clean (110) surface of tungsten, reaction C6H5* + H2O → C6H6 + OH* at a full inhibitor layer of C6H6 (bound by C6H6 → C6H5* + ½ H2; 2.7 per nm²), 1.48 nm² surface unit cell by rev-vdW-DF2//r²SCAN+rVV10 (remark: r2SCAN+rVV10 missed its lab check on layers' densities and losses) → transition-state energy relative to the separated reactants -0.19 eV, energy of the adsorbed products relative to the separated reactants -0.75 eV, ΔE, separated reactants → separated products 0.35 eV, product desorption energy 1.10 eV
bare Ru(0001), reaction CoCp2 → C10H9Co* + H* (by C-H scission; CoCp2 = bis(cyclopentadienyl)cobalt) at a full inhibitor layer of aniline (bound by aniline → C6H6N* + ½ H2; 1.9 per nm²), 1.57 nm² cell by rev-vdW-DF2//r²SCAN+rVV10 (remark: not checked against measurements) → transition-state energy relative to the separated reactants -0.72 eV, surface reaction barrier starting from the adsorbed state 0.24 eV, change in transition-state energy on inhibition, inhibited minus uninhibited, most favourable site on each surface 0.72 eV, energy of the adsorbed products relative to the separated reactants -1.53 eV
amorphous HfO₂ with 6.7 OH/nm², reaction O-H* + Hf(NMe2)4 → O-Hf(NMe2)3* + HNMe2 (Hf(NMe2)4 = tetrakis(dimethylamido)hafnium) at a full inhibitor layer of 1-hexyne (bound by BuCCH + OH* → C6H9* + H2O; 5.0 per nm²), 1.19 nm² surface unit cell by r²SCAN+rVV10 (remark: not checked against measurements; from a constrained structure, not a true saddle; one patch of a glass that a learned potential made) → transition-state energy relative to the separated reactants 4.61 eV, surface reaction barrier starting from the adsorbed state 5.40 eV, change in transition-state energy on inhibition, inhibited minus uninhibited, most favourable site on each surface 6.67 eV
bare Mo(110), reaction C8H17S* + H2 → OctSH + H* at a full inhibitor layer of 1-octanethiol (bound by OctSH → C8H17S* + ½ H2; 5.9 per nm²), 1.54 nm² cell by rev-vdW-DF2//r²SCAN+rVV10 (remark: r2SCAN+rVV10 missed its lab check on layers' densities and losses; a higher saddle may lie on the way) → transition-state energy relative to the separated reactants 0.73 eV, highest energy barrier from a minimum lying on the path itself 1.73 eV
amorphous SiO₂ with 4.1 OH/nm², reaction [C6H5O]* + Ru(EtCp)2 → EtCp* + [C6H5O]Ru(EtCp) (Ru(EtCp)2 = bis(ethylcyclopentadienyl)ruthenium) at a full inhibitor layer of phenol (bound by phenol + OH* → C6H5O* + H2O; 4.1 per nm²), 1.45 nm² surface unit cell by rev-vdW-DF2//r²SCAN+rVV10 (remark: not checked against measurements; from a constrained structure, not a true saddle; one patch of a glass that a learned potential made; the slab has a lower form) → transition-state energy relative to the separated reactants 4.93 eV, surface reaction barrier starting from the adsorbed state 5.73 eV
bare TiN(100), reaction [C6H5N]H* + Mn(iPr-amd)2 → [C6H5N]Mn(iPr-amd)* + HiPr-amd (Mn(iPr-amd)2 = bis(N,N'-diisopropylacetamidinato)manganese) at a full inhibitor layer of aniline (bound by aniline → C6H6N* + ½ H2; 4.5 per nm²), less one molecule per cell,, 1.78 nm² cell by r²SCAN+rVV10 (remark: not checked against measurements; a higher saddle may lie on the way; an unconfirmed saddle) → transition-state energy relative to the separated reactants 1.85 eV, surface reaction barrier starting from the adsorbed state 2.77 eV
clean (111) surface of copper, reaction Ru(PhEt)(Et-chd) → Ru(PhEt)* + Et-chd* (Ru(PhEt)(Et-chd) = (1-ethyl-1,4-cyclohexadiene)(ethylbenzene)ruthenium) at a full inhibitor layer of pyridine (bound by pyridine → C5H4N* + ½ H2; 4.7 per nm²), less one molecule per cell,, 1.48 nm² surface unit cell by rev-vdW-DF2//r²SCAN+rVV10 (remark: not checked against measurements; a higher saddle may lie on the way; a spectator ligand has slipped on or left its metal; from a constrained structure, not a true saddle; the inhibitors move aside, over an unknown barrier) → transition-state energy relative to the separated reactants 2.80 eV, surface reaction barrier starting from the adsorbed state 3.61 eV, change in transition-state energy on inhibition, inhibited minus uninhibited, most favourable site on each surface 2.59 eV
amorphous Al2O3 with 7.2 OH per nm², reaction O-H* + WCl5 → O-WCl4* + HCl at a full inhibitor layer of bis(dimethylamino)dimethylsilane (bound by SiMe2(NMe2)2 + H* → SiC4H12N* + C2H7N; 1.8 per nm²), 1.11 nm² cell by r²SCAN+rVV10 (remark: not checked against measurements; one patch of a glass that a learned potential made; the slab has a lower form; the top may be a constrained point on the way into the layer) → transition-state energy relative to the separated reactants -0.36 eV, change in transition-state energy on inhibition, inhibited minus uninhibited, most favourable site on each surface 1.04 eV